Calculated properties

hydroxylated α-cristobalite SiO₂(101) with 4.9 single silanols per nm², reaction O-MoCl4* + GeH4 → O-MoHCl3* + GeH3Cl (ligand swap with a co-reactant; following O-H* + MoCl5 → O-MoCl4* + HCl; the grafted Mo is bonded to one O of the surface), 1.63 nm² cell by HSE06-D3(BJ)//r²SCAN+rVV10 with a CCSD(T) cluster correction (remark: not checked against measurements) => activation barrier (from the adsorbed state) 0.79 eV, transition-state energy (relative to the separated reactants) 0.61 eV, reverse barrier (from the adsorbed products) 1.02 eV, overall barrier (largest rise from any state to a later one, desorption included) 0.79 eV
W₂N (I4₁/amd), Alᵢ migration by HSE06 on r²SCAN geometries (remark: not checked against measurements; the host's order may not be its lowest; a lower, wholly distorted structure isn't counted; a hybrid on so coarse a k-mesh is unreliable in a metal) => migration barrier (in all three dimensions) 1.40 eV
atomic H adsorbed on Al/Sc-terminated Al3Sc(111) precovered with 6.9 H per nm², 2.03 nm² cell by rev-vdW-DF2 (remark: this method missed its lab check on clean surfaces; the search may have missed a lower arrangement of the layer; the clean surface's cell may differ in width) => change in adsorption energy from the clean surface (positive if weaker) 0.25 eV
TiN (Fm-3m), close-packed A-type ledge, whose riser is a square microfacet, on the (111) face (nitrogen termination), unreconstructed, one layer high, from the vicinal (113) surface with terraces 4.3 Å wide, second lowest-energy edge termination in PBEsol at midway chemical potentials, whose least coordinated atom is Ti with 3 neighbours, with 1.3 fewer N atoms per period than the crystal and its terraces would have by RPBE on rescaled PBEsol geometries (remark: such dipoles came out smaller than the few measured ones) => step dipole moment per period (positive if it lowers the work function) 1.449 D
amorphous gallium zinc oxide with an atomic Ga:Zn ratio of 2:1, Ga atom (neighbours O at 1.81, 1.84 and 1.92 Å; H at 1.57 Å; nearest metal Zn at 2.94 Å; 1.57 Å from the defect) at an O vacancy holding one H (charge -1; as H on metal; the missing O was bonded to 2 Ga and 1 Zn; nearest metals Ga at 1.4 Å, Zn at 1.5 Å, Ga at 2.1 Å, Zn at 3.1 Å and Ga at 3.3 Å) by r²SCAN ΔSCF (remark: not checked against measurements; a learned potential made the glass; metals trap two of the electrons, and in HSE06 such forms are almost never as stable as charge +1; without the cell's charged background, about 0.2 eV higher per unit of positive charge) => core-level Ga 2p binding-energy shift (relative to its element's mean in the defect-free film) -0.64 eV
InGaZnO₄ in the amorphous state, O atom (bonded to 1 In and 2 Zn; 3.81 Å from the defect) at interstitial H (charge +1; as a hydroxyl; nearest metals Ga at 2.3 Å, In at 2.7 Å, In at 2.8 Å, Ga at 2.8 Å and In at 3.0 Å) by r2SCAN (remark: not checked against measurements; a learned potential made the glass; without the cell's charged background, about 0.2 eV higher per unit of positive charge; with the core hole its sign may differ) => initial-state O 1s binding-energy shift (relative to its element's mean in the defect-free film) -0.45 eV, initial-state O 1s binding-energy shift (relative to the same atom without the defect) 0.07 eV
cubic diamond (C), Mo at a substitutional site (Mo_C), net spin 0 μB at charge +2 and 1 μB at charge +1 by DD-r²SCAN (remark: such barriers missed their lab check, and real ones can be far lower) => classical capture barrier from the configuration-coordinate curves (hole capture at charge +1) 0.32 eV, Marcus capture barrier (hole capture at charge +1) 0.15 eV
the gas-phase silylation VOCl3 + Si2H6 → VO(SiH3)Cl2 + SiH3Cl by transition-state theory with Eckart tunneling on PBE0-D3(BJ)//ωB97X-D3(BJ) (remark: not checked against measurements) => log10 of the rate constant in cm³ molecule⁻¹ s⁻¹ (100 °C, high-pressure limit) -33.8, log10 of the rate constant in cm³ molecule⁻¹ s⁻¹ (200 °C, high-pressure limit) -29.7, log10 of the rate constant in cm³ molecule⁻¹ s⁻¹ (300 °C, high-pressure limit) -27.0, log10 of the rate constant in cm³ molecule⁻¹ s⁻¹ (400 °C, high-pressure limit) -25.1
polar orthorhombic ZrO₂ (space group 29) with cation-site Er at 6.25% and compensating O vacancies on 1.56% of the O sublattice, (001) film at -2% biaxial strain, one quasi-random Zr30Er2O63 cell, single domain, axis 1 the long one and 3 along the polarization as counted from fluorite by r²SCAN+rVV10 (remark: not checked against measurements; functionals disagree widely) => piezoelectric constant e33 -0.92 C/m²
gaseous SiMe2(NHtBu)⁻, singlet, anion of: (tert-butylamido)dimethylsilicon by ωB97X-D3(BJ) => zero-point energy 5.730 eV
MoBr₃ on Si-terminated tetragonal MoSi₂(112) by rev-vdW-DF2 (remark: this method missed its lab check) => adsorption energy (negative if bound) -5.16 eV, formation energy (against Mo(s), HBr(g) and H2(g)) -4.28 eV
clean Si-terminated Ge(001)-(2×1), reaction SiH2Cl2(g) → SiH2Cl* + Cl* (dissociative adsorption; the two halves go to the two atoms of one dimer) at whichever two nearby dimer atoms give the lowest path (bare Si and bare Si), 2.56 nm² cell by r²SCAN+rVV10 (remark: this method missed its lab check on barriers) => activation barrier (from the adsorbed state) 0.04 eV, transition-state energy (relative to the separated reactants) -0.38 eV, reverse barrier 1.95 eV, overall barrier (largest rise from any state to a later one) 0.04 eV
α-PbO₂-structured TiO₂ with 1 C replacing Ti for every 8 formula units, stress-free by LDA (remark: the same calculation in r2SCAN+rVV10 missed its lab check; these methods wrongly put other TiO2 phases below rutile; the α-PbO2-type cell's phonons weren't tested) => energy relative to the rutile phase 18.3 meV per formula unit
amorphous In-Ga-Zn-O (In:Ga:Zn = 5:1:6), O atom (neighbours Zn at 1.93 Å (which has 3 O), Zn at 2.00 Å (4 O), Zn at 2.01 Å (4 O), Zn at 2.01 Å (4 O); 2.21 Å from the defect) at an O vacancy (charge +1; the missing O was bonded to 1 In and 3 Zn; nearest metals In at 1.6 Å, Zn at 2.0 Å, Zn at 2.2 Å, Zn at 2.6 Å and Zn at 3.0 Å) by LAK on r²SCAN geometries (remark: a learned potential made the glass; this form is never the stable one in HSE06) => net s spin on the atom (in its PAW sphere) 0.007 electrons, net p spin on the atom (in its PAW sphere) 0.057 electrons
SiH2Cl2 adsorbed on Co/Si-terminated CoSi(100) precovered with 8.5 Cl per nm², 1.17 nm² cell by rev-vdW-DF2 (remark: a rough estimate, and no saddle) => energy to press the molecule through the layer, relative to the gas 0.75 eV
Mo (Im-3m), Co solute atom at the (110) surface, unreconstructed, with the step along [1-11], on the vicinal (5 4 -1) surface with terraces 11.5 Å wide, one Co per 8.1 Å of step, with Co in place of a step-edge Mo atom by PBEsol => height above the unrelaxed step edge -0.40 Å, offset from the unrelaxed step edge towards the lower terrace -0.21 Å, shortest Co-Mo distance 2.34 Å